IrCu2 in P-3m1 was studied in PBE, where its density equals 13.51 g/cm³, its mean distance to the nearest neighbour equals 2.586 Å, its lattice constant a equals 2.663 Å, its lattice constant c equals 6.387 Å and its mean distance from the Ir site to its 12 nearest neighbours equals 2.665 Å.
Measurements on MnSi (P213) find a density of 5.85 g/cm³ (X-ray). MnSi in Pm-3m was studied in PBE, where its density equals 6.306 g/cm³, its mean distance to the nearest neighbour equals 2.421 Å, its lattice constant a equals 2.796 Å and its mean distance from the Mn site to its 8 nearest neighbours equals 2.421 Å.
Within PBE, Mg2GeHgO4 in R3m is found to have a density of 5.600 g/cm³, a mean distance to the nearest neighbour of 2.086 Å, a lattice constant a of 3.118 Å, a lattice constant c of 40.77 Å and a mean distance from the Hg site to its 6 nearest neighbours of 2.998 Å.
WSe3 in P4/nmm was studied in PBE, where its density equals 4.567 g/cm³, its mean distance to the nearest neighbour equals 2.360 Å, its lattice constant a equals 6.704 Å, its lattice constant c equals 6.807 Å and its mean distance from the Se site to its first shell of neighbours equals 2.416 Å.
SnSrHf2O6 in Amm2 was studied in LDA, where its density equals 8.062 g/cm³, its mean distance to the nearest neighbour equals 2.083 Å, its lattice constant a equals 8.104 Å, its lattice constant b equals 5.743 Å, its lattice constant c equals 5.836 Å and its mean distance from the Sn site to its 12 nearest neighbours equals 2.906 Å.
AlVO4 in I4_1/a was studied in PBEsol, where its density equals 4.005 g/cm³, its mean distance to the nearest neighbour equals 1.755 Å, its lattice constant a equals 4.523 Å and its mean distance from the Al site to its 8 nearest neighbours equals 2.203 Å.
ZrNbN2 in P4/mmm was studied in PBEsol, where its density equals 7.914 g/cm³, its mean distance to the nearest neighbour equals 2.231 Å, its lattice constant a equals 3.156 Å, its lattice constant c equals 4.470 Å and its mean distance from the Nb site to its 6 nearest neighbours equals 2.233 Å.
Within PBEsol, HfWO4 in Pmmm is found to have a density of 9.987 g/cm³, a mean distance to the nearest neighbour of 2.022 Å, a lattice constant a of 3.027 Å, a lattice constant b of 6.836 Å, a lattice constant c of 6.851 Å and a mean distance from the W site to its 6 nearest neighbours of 2.041 Å.
WRu in P4/mmm was studied in PBEsol, where its density equals 16.27 g/cm³, its mean distance to the nearest neighbour equals 2.726 Å, its lattice constant a equals 2.769 Å, its lattice constant c equals 3.792 Å and its mean distance from the Ru site to its 8 nearest neighbours equals 2.726 Å.
Within PBE, RbLaAl2Ge2 in Pmm2 is found to have a density of 4.413 g/cm³, a mean distance to the nearest neighbour of 2.797 Å, a lattice constant a of 4.343 Å, a lattice constant b of 4.851 Å, a lattice constant c of 7.566 Å and a mean distance from the Rb site to its 12 nearest neighbours of 3.518 Å.
Within PBEsol, HfSi2CGe2 in Imm2 is found to have a density of 5.927 g/cm³, a mean distance to the nearest neighbour of 2.177 Å, a lattice constant a of 3.136 Å, a lattice constant b of 3.884 Å, a lattice constant c of 18.03 Å and a mean distance from the Hf site to its 2 nearest neighbours of 2.158 Å.
ScNaH2F2 in R3m was studied in rev-vdW-DF2, where its density equals 2.533 g/cm³, its mean distance to the nearest neighbour equals 2.105 Å, its lattice constant a equals 3.633 Å, its lattice constant c equals 18.58 Å and its mean distance from the Na site to its 3 nearest neighbours equals 2.357 Å.
Measurements on Au2S3 (amorphous) find a density of 8.75 g/cm³. Au2S3 in Fdd2 was studied in PBE, where its density equals 7.569 g/cm³, its mean distance to the nearest neighbour equals 2.367 Å, its lattice constant a equals 11.70 Å, its lattice constant b equals 14.41 Å, its lattice constant c equals 5.105 Å and its mean distance from the S site to its first shell of neighbours equals 2.399 Å.
Within PBEsol, zincblende GeC (-1.5% biaxial strain in the (110) plane) is found to have a density of 6.062 g/cm³, a mean distance to the nearest neighbour of 1.953 Å, a shortest distance from Ge to its first shell of neighbours of 1.953 Å, a longest distance from Ge to its first shell of neighbours of 1.968 Å and a strain normal to the (110) plane of 0.563 %.
Within PBE, YIn2BN4 in I4/mmm is found to have a density of 6.316 g/cm³, a mean distance to the nearest neighbour of 1.877 Å, a lattice constant a of 5.024 Å, a lattice constant c of 8.027 Å and a mean distance from the B site to its 2 nearest neighbours of 1.492 Å.
Within PBE, HfZrGeTiO8 in I-4 is found to have a density of 6.660 g/cm³, a mean distance to the nearest neighbour of 1.882 Å, a lattice constant a of 4.945 Å, a lattice constant c of 10.57 Å and a mean distance from the Ti site to its 4 nearest neighbours of 1.866 Å.
Experimentally, NiGa (Pm-3m) has a = 2.89 Å (CsCl type). β-NiGa was studied in PBEsol, where its density equals 8.980 g/cm³, its mean distance to the nearest neighbour equals 2.489 Å, its lattice constant a equals 2.874 Å and its mean distance from the Ga site to its 8 nearest neighbours equals 2.489 Å.
CsSnClI2 in P4/mmm was studied in PBE, where its density equals 3.993 g/cm³, its mean distance to the nearest neighbour equals 3.230 Å, its lattice constant a equals 6.356 Å, its lattice constant c equals 5.569 Å and its mean distance from the Sn site to its 6 nearest neighbours equals 3.047 Å.
Sn5C4Ge in R3m was studied in rev-vdW-DF2, where its density equals 6.451 g/cm³, its mean distance to the nearest neighbour equals 2.245 Å, its lattice constant a equals 3.670 Å, its lattice constant c equals 47.29 Å and its mean distance from the Sn site to its first shell of neighbours equals 2.225 Å.
In7AlN6Sb2 in Pm was studied in r2SCAN, where its density equals 6.183 g/cm³, its mean distance to the nearest neighbour equals 2.175 Å, its lattice constant a equals 6.259 Å, its lattice constant b equals 3.512 Å, its lattice constant c equals 14.31 Å and its β of the conventional cell equals 98.49 °.
Within PBE+D3(BJ), TiReSe4 in P-6m2 is found to have a density of 7.517 g/cm³, a mean distance to the nearest neighbour of 2.534 Å, a lattice constant a of 3.395 Å, a lattice constant c of 12.17 Å and a mean distance from the Ti site to its 6 nearest neighbours of 2.545 Å.
Within PBEsol, Ba2PbTi3O9 in Cmm2 is found to have a density of 6.704 g/cm³, a mean distance to the nearest neighbour of 2.056 Å, a lattice constant a of 5.577 Å, a lattice constant b of 16.73 Å, a lattice constant c of 4.086 Å and a mean distance from the Pb site to its 12 nearest neighbours of 2.837 Å.
Within PBEsol, CSi5N8 in F-43m is found to have a density of 4.050 g/cm³, a mean distance to the nearest neighbour of 1.724 Å, a lattice constant a of 7.570 Å and a mean distance from the C site to its 4 nearest neighbours of 1.632 Å.
Within r2SCAN, SiHfCN in Cm is found to have a density of 8.763 g/cm³, a mean distance to the nearest neighbour of 1.970 Å, a lattice constant a of 10.52 Å, a lattice constant b of 3.055 Å, a lattice constant c of 5.652 Å and a β of the conventional cell of 104.0 °.